Computed values

Formula, Symmetry, Method, Remark, Result
AcZn2VN4, I-42m, r²SCAN, -, direction-averaged hole mass m_h (harmonic mean) 0.696 mₑ
strontium hexafluorogermanate, Fm-3m, r²SCAN, doubtful, direction-averaged hole mass m_h (harmonic mean) 6.624 mₑ
Na₅O₄PTe, P4/nmm, GGA-PBEsol, doubtful, direction-averaged hole mass m_h (harmonic mean) 1.621 mₑ
GdO₆Sc₂Y, Pmn2₁, HISS, -, direction-averaged hole mass m_h (harmonic mean) 0.974 mₑ; G_VRH 94.81 GPa; Young's modulus E in the Hill approximation 243.1 GPa; maximum phonon frequency at Γ (simulation cell) 689.9 cm-1; largest single-site spin moment (m_max) 6.925 Bohr magnetons; formation energy referenced to the Pnma phases of GdScO₃ and YScO₃ 0.594 meV atom⁻¹